CuC2N3 (Pnma, no. 62), +1% biaxial strain parallel to (001) / r2SCAN (remark: doubtful) / average electron effective mass: 0.60 m_e